## NiNa4TeO6 (P-1, No. 2), neutral Ni vacancy (V(Ni)), 48-atom cell
DFT-r2SCAN results
total spin magnetic moment of the cell: 6 Bohr magnetons
largest atomic spin magnetic moment: 1.888 Bohr magnetons

## ordered Sn0.1Ge0.3Si0.6 (Cm, No. 8), neutral Si vacancy (V(Si)) (site 5 of 6), 30-atom cell
mBJ results
remark: doubtful
total spin magnetic moment of the cell: 0.150 Bohr magnetons
largest atomic spin magnetic moment: 0.026 Bohr magnetons

## Sr4PSbI2 (P2/m), Sn substituting for Sb, 1 in 4
DFT-PBEsol results
total spin magnetic moment of the cell: 1 Bohr magnetons
largest atomic spin magnetic moment: 0.341 Bohr magnetons

## brownmillerite-type C2A, Bi substituting for Ca (Bi(Ca)), 1 in 8
mBEEF results
total spin magnetic moment of the cell: 1 Bohr magnetons
largest atomic spin magnetic moment: 0.328 Bohr magnetons

## CaSrNI (R3m, No. 160), neutral Sr vacancy (V(Sr)), 28-atom cell
r2SCAN+rVV10 results
total spin magnetic moment of the cell: 2 Bohr magnetons
largest atomic spin magnetic moment: 0.579 Bohr magnetons

## Cs3MnH5 (I4/mcm), neutral Mn vacancy, 36-atom cell
r2SCAN+rVV10 results
total spin magnetic moment of the cell: 13 Bohr magnetons
largest atomic spin magnetic moment: 3.689 Bohr magnetons

## Mg3V2O8 (Cmce), Sb substituting for Mg (site 2 of 2), 1 in 6
EV93 results
total spin magnetic moment of the cell: 0.989 Bohr magnetons
largest atomic spin magnetic moment: 0.482 Bohr magnetons

## HgCoC4N4S4 (I-4), B substituting for C, 12.5% B
PBEsol+SOC results
total spin magnetic moment of the cell: 6.993 Bohr magnetons
largest atomic spin magnetic moment: 2.607 Bohr magnetons
maximum absolute local orbital moment: 0.130 Bohr magnetons

## ordered RuAs1.5P0.5 (Pm, No. 6), Re substituting for Ru (Re(Ru)) (next to 5 As and 1 P), 1 in 8
DFT-PBEsol results
remark: doubtful: the moment doesn't fit the electron count, so bands are partly filled on this k-mesh
total spin magnetic moment of the cell: 0.501 Bohr magnetons
largest atomic spin magnetic moment: 0.226 Bohr magnetons

## ZnCsAs (P63/mmc, No. 194), neutral Zn on the As site (Zn(As)), 24-atom cell
DFT-r2SCAN results
remark: doubtful: the moment doesn't fit the electron count, so bands are partly filled on this k-mesh
total spin magnetic moment of the cell: 1.11 Bohr magnetons
largest atomic spin magnetic moment: 0.095 Bohr magnetons

## Ga2AlB5N8 (Pm), neutral B vacancy (site 2 of 5), 32-atom cell
DFT-PBEsol results
remark: doubtful: the moment doesn't fit the electron count, so bands are partly filled on this k-mesh
total spin magnetic moment of the cell: 1.138 Bohr magnetons
largest atomic spin magnetic moment: 0.315 Bohr magnetons

## AlGaO3 (Cm, No. 8), Hg substituting for Ga (Hg(Ga)) (site 2 of 3), 1 in 9
rev-vdW-DF2 results
total spin magnetic moment of the cell: 1 Bohr magnetons
largest atomic spin magnetic moment: 0.214 Bohr magnetons

## Ti2HfO6 (Cm, No. 8), neutral Ti vacancy (V(Ti)) (site 1 of 2), 36-atom cell
DFT-PBEsol results
total spin magnetic moment of the cell: 3.995 Bohr magnetons
largest atomic spin magnetic moment: 0.667 Bohr magnetons

## CoLiSO4F (P-1, No. 2), neutral H interstitial defect (H(i)), 32-atom cell
r2SCAN+rVV10 results
total spin magnetic moment of the cell: 11 Bohr magnetons
largest atomic spin magnetic moment: 2.532 Bohr magnetons

## wurtz-stannite CdAg2GeS4, Re substituting for Ge (Re(Ge)), 1 in 4
r2SCAN+rVV10 results
total spin magnetic moment of the cell: 1 Bohr magnetons
largest atomic spin magnetic moment: 0.504 Bohr magnetons

## K3NaFeCl6 (R-3c), Cs substituting for K, 1 in 12
sX-LDA results
total spin magnetic moment of the cell: 16 Bohr magnetons
largest atomic spin magnetic moment: 3.809 Bohr magnetons